DFT results

| Crystal | Space group | Case | experimental value | Functional | Remark | Calculated electronic band gap [eV] |
|---|---|---|---|---|---|---|
| VCrCl4I2 | C2/m | - | - | HSE06 | not the ground state | 1.88 |
| TiTa4Fe5 | P4/mmm | under biaxial strain of +2.4% in the (001) plane | - | LDA | - | 0.00 |
| ordered Mg1.5Zn0.5SnO3 | P4mm | P = 1.5 GPa | - | HSE06+D3 | - | 2.41 |
| C10H10FeN4O10 | P-1 | P = 1.5 GPa | - | B3LYP | - | 2.59 |
| ZnSe | P63mc | -1.6% uniaxial strain parallel to [11-20] | ZnSe (F-43m): band gap = 2.7 eV (p-type) | HSE06 | - | 2.46 |
| Sr4Sc2C | I41/amd | - | - | TASK | - | 0.00 |
| MnCuCo4Sn2 | P4/mmm | under biaxial strain of -0.75% in the (001) plane | - | PBEsol | - | 0.00 |
| BaCo2Ga2 | I4/mmm | - | - | PBEsol | - | 0.00 |
| CrS2 | Pa-3 | - | - | HSE06 | - | 0.00 |
| Zr2WTiTe8 | C2/m | under biaxial strain of -3% in the (100) plane | - | MGGAC | - | 0.00 |
| YLu2NbO7 | Cmcm | lattice parameters set to LaLu2NbO7 values | - | mBJ | - | 3.29 |
| Fe2GaC | P-6m2 | under biaxial strain of -3% in the (10-10) plane | - | PBEsol+DMFT | - | 0.00 |